Calculated properties

* lanthanum indium oxide (Imma): r2SCAN elastic constant C11 234 GPa, elastic constant C12 91.6 GPa, elastic constant C13 120 GPa, elastic constant C22 200 GPa, elastic constant C23 122 GPa, elastic constant C33 301 GPa
* CsScSn2F8 (P-1): HSE06 theoretical smallest direct band-gap energy Eg,dir 4.35 eV, theoretical electronic band gap Eg with SOC included 4.05 eV, theoretical direct band gap with SOC 4.32 eV
* Na2AgCaBr5 (Cmc21): r2SCAN+rVV10 me* 0.37 m0
* BaGaBi2 (P4/mmm): r2SCAN+rVV10 energy width ΔE of the hyperbolic window 0.00 eV, average interband dielectric loss factor ε″ over the 800–2500 nm band 40
* CoNi6Sb (P4/mmm): r2SCAN formation energy from the elements -0.02 eV/atom
* Y3Ir2Cu (Pnma): r2SCAN theoretical electronic band gap Eg with SOC included 0.00 eV
* Cu2C3N3H5I2 (P-1): r2SCAN+rVV10 theoretical band gap Eg 2.17 eV
* ZrTiSi2 (Pmn21): r2SCAN bulk modulus 151 GPa